Computed values

compound; symmetry; case; method; remark; result
gas-phase protolysis MoO2(acac)2 + H2O2 → MoO2(acac)(OOH) + Hacac; -; Hacac: acetylacetone (enol), acac: acetylacetonate; r²SCAN-D4//ωB97X-D3(BJ); "the same calculation in ωB97M-V missed its lab check on activation energies; the saddle lies below the separated products"; activation enthalpy at 298 K (from separated reactants, singlet path) -14.9 kJ/mol
amorphous oxide of In and Zn in the atomic ratio 2:1; -; "Zn atom (bonded to 4 O; 3.75 Å from the defect) at an O vacancy (charge +2; the missing O was bonded to 1 In and 3 Zn; nearest metals Zn at 1.8 Å, Zn at 2.0 Å, In at 2.7 Å, Zn at 2.7 Å and In at 3.3 Å)"; HSE06 on r²SCAN geometries; "such values missed their lab check; a learned potential made the glass"; quadrupole coupling C_Q of ⁶⁷Zn -24.6 MHz
an O vacancy with added H near the interface of SiO2 on the polar faces of 4H-SiC; -; 3.1 Å into the amorphous SiO2 from interface 1, the Si face, (0001), of 4H-SiC against SiO2; DFT (r2SCAN); "one site in one model; not checked against measurements"; "binding energy (positive if bound) relative to a free H atom (charge +1 before and after) 4.19 eV; binding energy (positive if bound) relative to a free H atom (charge 0 before and after) 1.87 eV; binding energy (positive if bound) relative to a free H atom (Fermi level at the VBM of 4H-SiC) 3.56 eV; binding energy (positive if bound) relative to a free H atom (Fermi level at mid-gap of 4H-SiC) 2.59 eV; binding energy (positive if bound) relative to a free H atom (Fermi level at the CBM of 4H-SiC) 1.87 eV"
wurtzite AlN; -; Ge–Sc defect pair (GeAl–ScAl), charge 0, spin 1/2, about C1 symmetry; DD-PBE0 on HSE06 geometries; this charge is never the stable one; "net spin on all the Al atoms 0.15 electrons; net spin on all the Ge atoms 0.24 electrons; net spin on all the N atoms 0.41 electrons; net spin on all the Sc atoms 0.20 electrons"
Co; P63/mmc; step along [0001] on the (10-10) surface, unreconstructed, terrace ending in a close pair of planes, one layer high, from the vicinal (6-1-50) surface with terraces 13.5 Å wide, second lowest-energy edge termination in PBEsol, whose least coordinated atom is Co with 5 neighbours; r²SCAN+rVV10 on rescaled PBEsol geometries; "this method missed its lab check; a single point with large forces left, so relaxing it would change the energy"; "step formation energy per period 1019 meV; step formation energy per length 254.6 meV/Å"
theta-Al2O3; -; N–vacancy defect pair (NO–VAl), charge -3, spin 1/2, on the Al site with 4 O at a mean 1.77 Å and the O site with 3 Al at a mean 1.83 Å, about Cs symmetry, nucleus: Al with 6 O at 1.84 to 1.97 Å, part of the defect, 3.87 Å from the atom with the most spin; DD-PBE0 on HSE06 geometries; the isotropic part lacks core polarization; "isotropic ²⁷Al hyperfine coupling a -0.09 MHz; axial ²⁷Al hyperfine coupling b (A∥ = a + 2b) 0.39 MHz"
F-43m SiGe host with cadmium incorporated at 3.12% of the germanium lattice positions (7.3×10²⁰ cm⁻³); -; ordered alloy, periodic array of neutral dopants, at the undoped r2SCAN lattice, no spin-orbit coupling; DFT (r2SCAN); not checked against measurements; "Fermi level below the valence band edge (undoped host with as many holes in rigid bands) 0.451 eV; density of states at the Fermi level (undoped host with as many holes in rigid bands) 5.5e+21 per eV per cm³"
ordered Hf0.5Zr0.5O2; Pc, No. 7; C–F defect pair (CO–FO), polar orthorhombic phase, Hf and Zr in alternate (001) planes, charge -2, spin 1/2, on the O site with 1 Hf and 2 Zr at a mean 2.11 Å and the O site with 2 Hf and 2 Zr at a mean 2.19 Å, about C1 symmetry, nucleus: Zr with 7 O at 2.08 to 2.22 Å, 3.31 Å from the atom with the most spin; DD-PBE0 on HSE06 geometries; -; net spin on the atom (in its Voronoi cell) 0.124 electrons
decomposition of Si3H8* to SiH3SiH2* + SiH3* on PF3-covered Co/Si-terminated CoSi(100) at 4.3 PF3/nm²; -; 1.17 nm² cell; r²SCAN+rVV10//rev-vdW-DF2; "not checked against measurements; the slab's lower magnetic state isn't used"; reaction energy (each species adsorbed separately) -1.00 eV
post-reaction complex of the ligand exchange Nb(CH3)3F2 + Al(CH3)3 → Nb(CH3)4F + Al(CH3)2F in the gas phase; -; singlet; ωB97X-D3(BJ); -; "entropy at 298 K and 1 bar relative to the separated reactants -193.9 J/(mol K); F-Al distance (additional bond between the two reactants) 1.82 Å; F-Al Mayer bond order (additional bond between the two reactants) 0.60; total Hirshfeld charge on the first reactant's atoms 0.01 e"
a 2-atom Ti cluster on bare β-Mo2N(001); -; lowest form found, unreacted with the surface; RPBE; "the same calculation in r2SCAN+rVV10 missed its lab check; rests on an intact structure that is metastable against reacting with the surface"; "binding energy per atom against isolated adatoms (positive if bound) 0.22 eV; energy to detach one atom as an isolated adatom 0.45 eV"
hydroxylated β-Ga2O3 substrate, (010) face, OH site density 5.8 nm^-2 (terminal) and 5.8 nm^-2 (bridging); -; "reaction O-InEt2* + H2O → O-InEt(OH)* + C2H6 (co-reactant's ligand exchange; following O-H* + InEt3 → O-InEt2* + C2H6; the grafted In is bonded to one O and two OH of the surface), 1.37 nm² cell"; HSE06-D3(BJ)//r²SCAN+rVV10; "r2SCAN+rVV10 missed its lab check on barriers; a higher saddle may lie on the way; a lower path may exist; the saddle covers only a later part of the step"; "activation barrier (from the adsorbed state) 1.09 eV; transition-state energy (relative to the separated reactants) 0.30 eV"